[HSE12s] ScGdO3 (010) in P2_1/m, no. 11, 7.7 Å film: magnetization M = 1.4 Bohr magnetons per atom